Computed values

Q: What does r2SCAN+rVV10 give for Hf0.5Zr0.5O2, o-phase, Pbca, antipolar (Hf16Zr16O64 SQS supercell, one configuration, matched to the polar phase's (101) plane at +1% biaxial strain, own lowest-energy orientation)?
A: The effective coordination number of hafnium is 6.9, the mean interatomic distance from Hf to its bonded neighbors is 2.144 Å, the effective coordination number of zirconium is 6.8, the mean interatomic distance from Zr to its bonded neighbors is 2.156 Å, the effective coordination number of oxygen is 3.5 and the mean interatomic distance from O to its bonded neighbors is 2.148 Å.

Task: estimate the r2SCAN+rVV10 result for antipolar orthorhombic (Pbca) HfO2 with S on 3.12% of the anion sites (stress-free, Hf32O62S2 cell).
Answer: effective coordination number of hafnium 6.7, mean interatomic distance from Hf to its bonded neighbors 2.142 Å, effective coordination number of oxygen 3.4, mean interatomic distance from O to its bonded neighbors 2.137 Å, effective coordination number of sulfur 3.6 and mean interatomic distance from S to its bonded neighbors 2.474 Å